First-principles data

Compound & Space group & System & Theory & Remark & ¹³C isotropic hyperfine parameter a$_{iso}$ [MHz] & ¹³C anisotropic hyperfine parameter b (A∥ = a + 2b) [MHz] & Integrated spin magnetization in the atom's Voronoi volume [electrons] \\
\hline
3C-SiC & #216 & silicon self-interstitial, 3C polytype, charge +1, spin 1/2, about Cs symmetry, nucleus: C with 4 Si at 1.85 to 1.90 Å, 4.25 Å from the atom with the most spin, mean of 2 alike & DD-PBE0 on HSE06 geometries & this charge is never the stable one; the state is in doubt & 32.9 & 1.92 & 0.021 \\
cubic diamond (C) & - & substitutional oxygen, charge -1, spin 1/2, about Cs symmetry, nucleus: C with 4 C at 1.53 to 1.55 Å, 2.34 Å from the atom with the most spin & DD-PBE0 on HSE06 geometries & - & 18.8 & 2.23 & 0.018 \\